Computed values

SnMg4Sr2Ge3 in P-4m2, No. 115 by r²SCAN -> permittivity at 633 nm (ε1) 14, permittivity at 633 nm (ε2) 11
Sr2Ni3Ge2 in Pmma by r²SCAN -> mean Bader charge (Sr) 1.29 e, mean Bader charge (Ni) -0.37 e, mean Bader charge (Ge) -0.74 e
VCoPt in Cmcm by r²SCAN -> net moment 0.0 μB/atom
V3Rb3O8 in P-3m1, No. 164 by HSE06 -> theoretical band gap 2.8 eV